## B2LaNRh2 [I4/mmm, tetragonal]
DFT-LDA results
remark: doubtful: it includes the strain energy of another functional's geometry
formation energy from the elements: -1.09 eV/atom

## BaNi3Zn2 [P6/mmm, hexagonal]
DFT (PBEsol) results
C33: 193.9 GPa
C44: 51.11 GPa
direction-averaged Drude plasma frequency: 4.385 eV
in-plane Drude plasma frequency: 3.021 eV
Drude plasma frequency for light polarized along c: 6.281 eV
orientationally averaged ρλ figure of merit: 14.80 10⁻¹⁶ Ω m²